Simulation summary

| Formula | Symmetry | Method | Calculated energy by which the lowest direct gap exceeds the band gap with the DD-RSH-CAM functional [eV] |
|---|---|---|---|
| Cs2TeSe4 | Cmcm | DD-RSH-CAM with spin-orbit coupling | 0.05 |